Computed values

| Compound | Symmetry | System | Method | Remark | Result |
|---|---|---|---|---|---|
| SiC | F-43m | Ge on C's site at the antiphase boundary on (110), after sliding sideways from the ideal structure, charge 0 | r²SCAN | not checked against measurements; the reference site may not be converged | segregation energy at the site closest to the fault plane (negative = bound) -2.283 eV |
| Ru (ruthenium metal) | P6_3/mmc, No. 194 | Pd_Ru at the (10-11) CTB | RPBE on r2SCAN geometries | not checked against measurements | ΔE_seg (smaller-volume site in the fault plane, negative = segregation favored) -0.037 eV; ΔE_seg (most favorable site near the fault, negative = segregation favored) -0.100 eV |
| Si | P63/mmc | Bi on Si's site at the I3 (T2) stacking fault on (0001), charge +1 | r2SCAN (VASP) | not checked against measurements | segregation energy at the site closest to the fault plane (negative = bound) -0.012 eV |
| GaN (gallium(III) nitride) | P6_3mc, No. 186 | Sb substituting for Ga at the I2 intrinsic stacking fault on (0001), charge 0 | PBEsol on r2SCAN geometries | not checked against measurements; a lower structure may be missing | segregation energy at the site closest to the fault plane (negative = bound) 0.018 eV; ΔE_seg (most favorable site near the fault, negative = segregation favored) -0.049 eV |
| C in place of one Ta atom 1.2 Å below the Si-terminated TaSi2(10-12) surface | - | C relaxes off the site | BEEF-vdW on rescaled rev-vdW-DF2 geometries | the same calculation in rev-vdW-DF2 missed its lab check on pure metals; metastable, as the impurity lies lower away from the site; reference state: a host atom moved far off its site; reference state: metastable, as the impurity lies lower away from the site | ΔE_seg (this site minus the equivalent site at 4.2 Å depth) -1.95 eV |
| Ir (iridium) | Fm-3m, No. 225 | substitutional Te on the Ir site at the (111) intrinsic stacking fault | RPBE on r2SCAN geometries | not checked against measurements | segregation energy at the site closest to the fault plane (negative = bound) -0.308 eV |
| one nitrogen atom incorporated on the silicon sublattice of CoSi at 3.0 Å below the Co/Si-terminated (100) face | - | N relaxes off the site | r2SCAN+rVV10 on rescaled rev-vdW-DF2 geometries | the same calculation in rev-vdW-DF2 missed its lab check on pure metals; the slab may have a lower magnetic state; run without spin, though it may be magnetic | ΔE_seg (this site minus the equivalent site at 4.4 Å depth) -0.46 eV |
| Al | Fm-3m | Li on Al's site at the coherent twin boundary on (111) | r2SCAN (VASP) | not checked against measurements | segregation energy at the site closest to the fault plane (negative = bound) 0.030 eV; ΔE_seg (most favorable site near the fault, negative = segregation favored) -0.029 eV |
| WSi2 (tungsten disilicide) | I4/mmm, No. 139 | In replacing Si at a stacking fault with (110) fault plane, with a shift of 1/4[1-11] | r²SCAN | not checked against measurements | segregation energy at the site closest to the fault plane (negative = bound) -0.077 eV |
| ZnTe (zinc telluride) | F-43m, No. 216 | Cl_Te at the (111) CTB, a rotation twin, charge +1 | PBEsol on r2SCAN geometries | not checked against measurements | dopant segregation energy at the site closest to the fault plane, taken from the side of the polar fault with the lower dopant energy, negative values meaning segregation is favored -0.014 eV |
| Re (rhenium) | P6_3/mmc, No. 194 | Y substituting for Re at the I2 intrinsic stacking fault on (0001) | PBEsol on r2SCAN geometries | not checked against measurements | segregation energy at the site closest to the fault plane (negative = bound) -0.825 eV |
| Al3Sc (scandium trialuminide) | Pm-3m, No. 221 | Al-site Ni at the (111) superlattice intrinsic stacking fault, with a shift of 1/3[-1-12] | r²SCAN | not checked against measurements; the reference site may not be converged | segregation energy at the site closest to the fault plane (negative = bound) -0.254 eV; change in fault energy per 1% of sites, estimated for a dilute random solid solution -8.0 mJ/m² |
| Mo | Im-3m | W on Mo's site at the top of the slip by 1/2[1-11] on (110) | r²SCAN | not checked against measurements | segregation energy at the site closest to the fault plane (negative = bound) 0.055 eV; ΔE_seg (most favorable site near the fault, negative = segregation favored) 0.003 eV; change in fault energy per 1% of sites, estimated for a dilute random solid solution 4.1 mJ/m² |
| ZnS | F-43m | Mn on Zn's site at the intrinsic stacking fault on (111), charge 0 | r²SCAN | not checked against measurements | segregation energy at the site closest to the fault plane (negative = bound) -0.014 eV; change in fault energy per 1% of sites, estimated for a dilute random solid solution -0.3 mJ/m² |
| Ge | Fd-3m | Sb on Ge's site at the extrinsic stacking fault on (111), charge 0, with its carrier, as in a heavily doped crystal | r2SCAN (VASP) | not checked against measurements | segregation energy at the site closest to the fault plane (negative = bound) -0.015 eV; ΔE_seg (most favorable site near the fault, negative = segregation favored) -0.053 eV |
| Ag (elemental silver) | Fm-3m, No. 225 | Be substituting for Ag at the unstable stacking fault for 1/6[11-2] slip on (111) | r²SCAN | not checked against measurements | segregation energy at the site closest to the fault plane (negative = bound) -0.021 eV; change in fault energy per 1% of sites, estimated for a dilute random solid solution -1.4 mJ/m² |
| Cu (copper) | Fm-3m, No. 225 | Ru_Cu at the (111) CTB | r²SCAN | not checked against measurements | segregation energy at the site closest to the fault plane (negative = bound) 0.028 eV; ΔE_seg (most favorable site near the fault, negative = segregation favored) -0.012 eV |
| GaP | F-43m | Si on Ga's site at the antiphase boundary on (110), after sliding sideways from the ideal structure, charge +1 | HSE06 on r2SCAN geometries (VASP) | not checked against measurements; the reference site may not be converged | segregation energy at the site closest to the fault plane (negative = bound) -0.150 eV |
| substitutional I at a top-layer Si site of the Si-terminated IrSi(011) surface | - | axes b < a < c | rev-vdW-DF2 | this method missed its lab check on pure metals; reference state: a whole plane shifted sideways, so it may depend on the slab's size | ΔE_seg (this site minus the equivalent site at 4.5 Å depth) -3.27 eV |
| substitutional Mg atom in the top layer of Ti(0001) | - | - | RPBE on rescaled rev-vdW-DF2 geometries | the same calculation in rev-vdW-DF2 missed its lab check on pure metals; magnetic, but relaxed without spin; run without spin, though it may be magnetic; reference state: magnetic, but relaxed without spin | ΔE_seg (this site minus the equivalent site at 4.5 Å depth) -0.79 eV |
| GaSb (gallium antimonide) | F-43m, No. 216 | Ge_Sb at the (111) CTB, a rotation twin, charge -1 | PBEsol on r2SCAN geometries | not checked against measurements | dopant segregation energy at the site closest to the fault plane, taken from the side of the polar fault with the lower dopant energy, negative values meaning segregation is favored 0.034 eV; dopant segregation energy at the most favorable site near the fault, taken from the side of the polar fault with the lower dopant energy, negative values meaning segregation is favored 0.000 eV |
| Zr (zirconium) | P6_3/mmc, No. 194 | In substituting for Zr at the I2 intrinsic stacking fault on (0001) | PBEsol on r2SCAN geometries | not checked against measurements | segregation energy at the site closest to the fault plane (negative = bound) -0.168 eV |
| Pt (platinum) | Fm-3m, No. 225 | Au_Pt at the (111) CTB | RPBE on r2SCAN geometries | not checked against measurements | segregation energy at the site closest to the fault plane (negative = bound) -0.029 eV; ΔE_seg (most favorable site near the fault, negative = segregation favored) -0.028 eV |
| Ru_Si in δ-Ni2Si(100) (Ni termination, depth 3.1 Å) | - | axes b < a < c | r2SCAN+rVV10 on rescaled rev-vdW-DF2 geometries | the same calculation in rev-vdW-DF2 missed its lab check on pure metals; a whole plane shifted sideways, so it may depend on the slab's size; reference state: metastable, as a structure with a displaced host atom lies lower | ΔE_seg (this site minus the equivalent site at 3.5 Å depth) -0.13 eV |